Simulation summary

When the gas-phase dissociative ionization e⁻ + BMe2Cl → BMe2 + Cl⁺ + 2 e⁻ is calculated with B2GP-PLYP-D3(BJ)//ωB97X-D3(BJ) (remark: not checked against measurements), the thermodynamic threshold (T = 0 K) is 18.17 eV.
When Si lattice sites left vacant at random in tetragonal MoSi2 [I4/mmm] (concentration 18% on the silicon sublattice, 12.2 per 100 sites overall) is calculated with PBEsol (remark: the lattice partly rebuilt itself on relaxing; a cell changed shape, which a film might not allow; not fully relaxed), the Fermi-level DOS per atom is 0.49 states/(eV atom).
We ran HSE06 on r2SCAN geometries on an O atom (bonded to 1 In, 1 Ga and 1 Zn; 3.94 Å from the defect) at an O vacancy holding one H (charge +1; as H on metal; the missing O was bonded to 1 In, 2 Ga and 1 Zn; nearest metals Ga at 1.9 Å, Ga at 2.2 Å, In at 2.3 Å, Zn at 2.5 Å and Ga at 3.0 Å) in InGaZnO4 (amorphous, low density, 4.75 g/cm³) (remark: such values missed their lab check; a learned potential made the glass) and found that its oxygen-17 quadrupolar coupling C_Q is 6.52 MHz.
When the reactant complex of the gas-phase reaction MoCl5 + SiH3NHSiH3 → Mo(N(SiH3)2)Cl4 + HCl (doublet; second reactant: a molecular model of an imide bridge; surface modeled: silicon nitride) is calculated with ωB97M-V//ωB97X-D3(BJ) (remark: not checked against measurements), the H_rel (298 K, separated reactants as zero) is -63.2 kJ/mol.
We ran optB88-vdW//r2SCAN+rVV10 on the reaction Si-H* + MoO2Cl2 → Si-Cl* + MoHO2Cl on 4H-SiC(0001), with one H on each top Si atom (0.98 nm² cell) (remark: not checked against measurements; on the hexagonally stacked one of this polytype's two terraces) and found that its ΔEr for forming the adsorbed products from the non-interacting reactants is 0.08 eV, its ΔE, separated reactants → separated products is 0.40 eV and its gaseous product desorption energy is 0.32 eV.
When the point defect Co_Au in cubic Au [Fm-3m] is calculated with r2SCAN, the local magnetic moment on the solute atom is 2.1 Bohr magnetons and the ΔM_tot (defective minus pristine cell) is 2.1 Bohr magnetons.
We ran ωB97X-D3(BJ) on gaseous MnOCl⁻ (sextet, anion of: chlorooxomanganese) and found that its harmonic wave number ν̃ of vibration 1 of 4 in order of increasing energy is 113 1/cm, its harmonic wave number ν̃ of vibration 2 of 4 in order of increasing energy is 115 1/cm, its harmonic wave number ν̃ of vibration 3 of 4 in order of increasing energy is 309 1/cm and its harmonic wave number ν̃ of vibration 4 of 4 in order of increasing energy is 826 1/cm.
We ran PBEsol ΔSCF on r2SCAN geometries on the point defect O_N in c-BN (charge +1, atom: B with 3 N at 1.53 Å and 1 O at 1.65 Å, 1.6 Å from the defect) (remark: such values missed their lab check, which had only other elements) and found that its B 1s BE shift vs. pristine crystal is 1.63 eV.